Simulation summary

| Formula | Space group | Case | Theory | Remark | Result |
|---|---|---|---|---|---|
| Na2Li2RhO4 | #12 | - | PET-OMat-S (machine-learned potential) | - | lowest zone-centre optic mode frequency (negative when imaginary) 161.9 cm^-1 |
| PdCoPt2 | #123 | - | PBEsol | - | atomic volume 13.9 A^3/atom |
| CoNi3Si8 | #65 | +0.75% biaxial strain parallel to (010) | SevenNet-l3i5 (machine-learned potential) | - | strain energy per atom 0.438 meV per atom; mean in-plane stress σ_∥ (positive = tensile) 0.735 GPa |
| HfPt2Se5Te | #156 | - | r2SCAN+rVV10 | - | lowest zone-centre optic mode frequency (negative when imaginary) 20.28 cm^-1 |
| silver metasilicate (Ag2SiO3) | #19 | uniaxial strain ε = -1.6% along [010] | MACE-MPA-0+D3(BJ) (machine-learned potential) | - | strain energy per atom 0.375 meV per atom; uniaxial stress σ (positive in tension) -0.559 GPa |
| Nb4Te7Se | #8 | - | r2SCAN+rVV10 | - | electronic density of states near the Fermi level (within about 0.4 eV) 0.685 states/eV per atom |
| InGa5P2As4 | #6 | +1.2% biaxial strain parallel to (001) | PBEsol | - | calculated E_g (direct) 0.381 eV |
| La4Zn2Mg | R-3m | - | AM05 | doubtful: it includes the strain energy of another functional's geometry | E_form -0.09 eV per atom |
| Sc2Fe2CoAl | C2/m | +2% biaxial strain in the (100) plane | PBEsol | - | a-axis length 8.496 Å; cell parameter along the b axis 5.015 Å; cell length c 4.999 Å; density 5.529 g/cm³; mean distance to the closest neighbouring atom 2.590 Å; shortest Co nearest-neighbour distance 2.466 Å |
| CoNi5In2 | #139 | - | HISS | doubtful: the cell isn't fully relaxed | calculated bandgap 0.00 eV |
| strontium titanium trioxide (SrTiO3) | #74 | - | PBEsol | - | orientationally averaged effective hole mass (harmonic average) 1.471 m_0 |
| Ga5AlP4Sb2 | #156 | - | r2SCAN | - | E_form -0.36 eV per atom |
| AgAlSnS4 | #5 | - | PET-OMAD-S (machine-learned potential) | without LO-TO splitting | highest optical phonon frequency at Γ 451 cm^-1 |
| Zn6SSe2Te3 | #6 | - | PET-OMAD-S (machine-learned potential) | - | E_form -0.53 eV per atom |
| B3P2As | #156 | - | PBEsol | - | effective mass of electrons 0.31 m_0 |
| C8H28F6N2O4V2 | #2 | - | r2SCAN+D3(BJ) | - | magnetization M 0.04 μ_B/atom |
| CoMgIn3 | Pm-3m | - | r2SCAN | - | electronic density of states near the Fermi level (within about 0.2 eV) 0.491 states/eV per atom |
| Hf3CoO | #63 | - | HSE06 | - | calculated bandgap 0.00 eV |
| ScCu | #221 | cell parameters taken from ScAg | r2SCAN | - | mean distance to the closest neighbouring atom 2.960 Å; average distance from the Cu site to its 8 nearest neighbors 2.960 Å |
| BaCeAuTe3 | #63 | - | SevenNet-0 (machine-learned potential) | without LO-TO splitting | highest optical phonon frequency at Γ 123 cm^-1 |
| NbPb2S5Se | P3m1 | - | r2SCAN+rVV10 | - | E_form -0.42 eV per atom |
| PbPtN | #131 | - | LDA | - | electronic density of states near the Fermi level (within about 0.2 eV) 0.346 states/eV per atom; G_H 21.25 GPa; Young's modulus (Voigt–Reuss–Hill average) 60.03 GPa; C11 316.9 GPa; C12 92.52 GPa; C13 94.11 GPa |
| Cd2SnSiAs2Sb2 | #1 | - | HSE06 | doubtful: it includes the strain energy of another functional's geometry | E_form -0.11 eV per atom |
| Mg2ScN | #166 | cell parameters taken from Mg2InN | LDA | - | G_H 31.44 GPa; Young's modulus (Voigt–Reuss–Hill average) 82.84 GPa; C11 169.9 GPa; C12 43.82 GPa; C13 35.35 GPa; C33 122.1 GPa |
| YBO2Se | #36 | - | r2SCAN | - | effective mass of electrons 1.30 m_0 |
| Dy4SnSiS2 | #119 | - | SevenNet-0 (machine-learned potential) | without LO-TO splitting | highest optical phonon frequency at Γ 269 cm^-1 |
| YSc2GaC | #123 | - | r2SCAN | - | calculated bandgap 0.00 eV |
| TaMoTe4 | #38 | - | rev-vdW-DF2 | - | electronic density of states near the Fermi level (within about 0.2 eV) 0.604 states/eV per atom |
| FePtSe | #164 | - | HSE06+D3(BJ) | - | electronic density of states near the Fermi level (within about 0.2 eV) 0.428 states/eV per atom; spin polarization near E_F -2.83 %; maximum local spin moment 3.166 Bohr magnetons |
| Ag2Ge4O9 | #29 | - | PBEsol | - | Θ_D (elastic) 328.5 K |
| Cr5Ir | P4/mmm | -2% biaxial strain in the (100) plane | r2SCAN | doubtful | cell length c 8.872 Å; density 9.710 g/cm³; mean distance to the closest neighbouring atom 2.534 Å; shortest Ir nearest-neighbour distance 2.623 Å; maximum distance from Ir to its first-shell neighbors 3.003 Å; ε_⊥ (normal to the (100) plane) 1.395 % |
| NiAl2B2 | #127 | - | SevenNet-0 (machine-learned potential) | - | atomic volume 10.0 A^3/atom |